Eu1 Ho2 S4 (Pnma, #62) by r²SCAN shifted to the HSE06 gap (remark: 4f levels left out) -> calculated onset above band gap 0.00 eV, onset of direct absorption at 10 per μm 2.65 eV, direct absorption at 589 nm 7.6 per μm, efficiency of an ideal solar cell 0.5 μm thick by direct absorption 29.8 %